We ran rev-vdW-DF2 on the reaction SiCl4* → SiCl3* + Cl* on Si-terminated ZrSi2(021) (axes c < a < b) (remark: this method missed its lab check; DFT didn't follow the whole path) and found that its ETS − EIS, with the adsorbed reactant as initial state is 0.30 eV and its apparent activation energy relative to the gas-phase reactant is -0.07 eV.

When SiHCl₃* dissociation to SiHCl₂* + Cl* on the Co/Si termination of CoSi(100), EtCp-precovered at 1.9 nm⁻² (1.56 nm² cell) is calculated with optB88-vdW//rev-vdW-DF2 (remark: the same calculation in rev-vdW-DF2 missed its lab check on clean surfaces' barriers; it may split as it lands; DFT didn't follow the whole path), the ETS − EIS, with the adsorbed reactant as initial state is 0.26 eV.

When scission of surface-bound Hf(HI)NI₂ into surface-bound HfNI₂ and HI on the Hf/N termination of HfN(100) is calculated with rev-vdW-DF2 (remark: this method missed its lab check; freeing the products takes more than this barrier; a reactant or product has no intact minimum), the ETS − EIS, with the adsorbed reactant as initial state is 0.19 eV.

When the reaction Ru(Me-amd)2(CO)2* → Ru(CH3NC(CH3)NCH2)(Me-amd)(CO)2* + H* on Al-terminated RuAl(100) precovered with 1.9 Me-amd per nm² (1.61 nm² cell, Me-amd: N,N'-dimethylacetamidinate) is calculated with RPBE//rev-vdW-DF2 (remark: the reactant is unbound in this method, so this means little), the ETS − EIS, with the adsorbed reactant as initial state is 1.24 eV.

We ran optB88-vdW//rev-vdW-DF2 on the reaction TiCpCl3* → Ti(cyclo[CCHCHCHCH])Cl3* + H* on Al-terminated γ-TiAl(110) precovered with 17.5 Al per nm² (1.37 nm² cell) (remark: the same calculation in rev-vdW-DF2 missed its lab check on clean surfaces' barriers; an adsorbed state may be short-lived; the barrier may be too low, as DFT didn't follow the whole path; the saddle is mainly another motion than the bond's breaking) and found that its ETS − EIS, with the adsorbed reactant as initial state is 1.19 eV.

We ran r2SCAN+rVV10//rev-vdW-DF2 on the reaction Ru(cymene)(chd)* → Ru(cymene)* + chd* on Ru(0001) precovered with 7.5 O per nm² (1.59 nm² cell, chd: 1,3-cyclohexadiene, cymene: p-cymene) (remark: the same calculation in rev-vdW-DF2 missed its lab check on clean surfaces' barriers; includes a transfer of charge that depends on the cell, and is probably overstated; the path may rise further; only an estimate, as no saddle converged) and found that its ETS − EIS, with the adsorbed reactant as initial state is 0.91 eV.

We ran rev-vdW-DF2 on dissociation of CO from adsorbed Ir(acac)(CO)₂, leaving Ir(acac)(CO)* and CO*, on Ir(211) with 2.2 Si per nm² precovered (1.82 nm² cell, acac: acetylacetonate) (remark: this method missed its lab check on clean surfaces' barriers) and found that its ETS − EIS, with the adsorbed reactant as initial state is 0.11 eV and its apparent activation energy relative to the gas-phase reactant is -3.28 eV.

When the surface reaction Ni(C₂H₅)Cl_ads → Ni(C₂H₄)Cl_ads + H_ads on single-crystal Ni(111) is calculated with RPBE//rev-vdW-DF2, the ETS − EIS, with the adsorbed reactant as initial state is 0.78 eV.

When the reaction Mo(PhEt)2* → Mo(PhEt)* + PhEt* on Mo(110) precovered with 4.6 O per nm² (1.75 nm² cell, PhEt: ethylbenzene) is calculated with rev-vdW-DF2 (remark: this method missed its lab check on clean surfaces' barriers; the path may rise further; only an estimate, as no saddle converged), the ETS − EIS, with the adsorbed reactant as initial state is 0.93 eV.

We ran rev-vdW-DF2 on the reaction MoH2Cp2* → MoHCp2* + H* on Si-terminated tetragonal MoSi2(112) precovered with 3.0 (Cp) per nm² (1.65 nm² cell) (remark: this method missed its lab check on clean surfaces' barriers; the search may have missed a lower arrangement of the layer) and found that its ETS − EIS, with the adsorbed reactant as initial state is 0.67 eV.

When the surface step CpRh(cod)* → Rh(cyclo[CCHCHCHCH])(cod)* + H* on the Rh(211) surface (cod: 1,5-cyclooctadiene) is calculated with r2SCAN+rVV10//rev-vdW-DF2 (remark: the same calculation in rev-vdW-DF2 missed its lab check; an adsorbate's ring lies on the surface, and has nearly left its metal; the slab's lower magnetic state isn't used), the ETS − EIS, with the adsorbed reactant as initial state is 0.38 eV.

When the reaction H₂* → 2 H* on Cl-precovered (6.9 nm⁻²), Al/Rh-terminated RhAl(110) (1.01 nm² cell) is calculated with rev-vdW-DF2 (remark: this method missed its lab check on clean surfaces' barriers), the ETS − EIS, with the adsorbed reactant as initial state is 0.07 eV, the Ea,rev (from separately adsorbed products) is 0.36 eV and the transition-state energy relative to that on the clean surface, both referenced to the gas phase is 0.24 eV.

We ran optB88-vdW//rev-vdW-DF2 on the reaction Si₃H₈* → SiH₃SiHSiH₃* + H* on Si-terminated Mo₃Si(110) precovered with 3.7 N(CH₃)₂ per nm² (1.35 nm² cell) (remark: the same calculation in rev-vdW-DF2 missed its lab check on clean surfaces' barriers; the layer rearranges into a higher form than its reference, and a lower one may exist; an adsorbate has partly split; the search may have missed a lower arrangement of the layer) and found that its ETS − EIS, with the adsorbed reactant as initial state is 0.17 eV and its Ea,rev (from separately adsorbed products) is 0.59 eV.

When the reaction Al(CH3CH(CH2)CH3)2(CH2CHCH2)* → Al(CH3CH(CH2)CH3)2* + CH2CHCH2* on Al-terminated Ni2Al3(10-11) is calculated with r2SCAN+rVV10//rev-vdW-DF2 (remark: the same calculation in rev-vdW-DF2 missed its lab check), the ETS − EIS, with the adsorbed reactant as initial state is 0.16 eV and the apparent activation energy relative to the gas-phase reactant is -2.39 eV.

We ran optB88-vdW//rev-vdW-DF2 on the reaction Al(C2H5)2(Cp)* → Al(C2H5)(Cp)* + C2H5* on Al-terminated NiAl(100) (remark: the same calculation in rev-vdW-DF2 missed its lab check; an adsorbate's ring lies on the surface, and has nearly left its metal) and found that its ETS − EIS, with the adsorbed reactant as initial state is 0.42 eV.

When the reaction Ti(CH3CH(CH3)O)2* → Ti(CH3CH(CH3)O)(CH3C(CH3)O)* + H* on Si/Ti-terminated C54-TiSi2(131) (axes a < b < c) is calculated with optB88-vdW//rev-vdW-DF2 (remark: the same calculation in rev-vdW-DF2 missed its lab check; the barrier may be too low, as DFT didn't follow the whole path), the ETS − EIS, with the adsorbed reactant as initial state is 0.99 eV.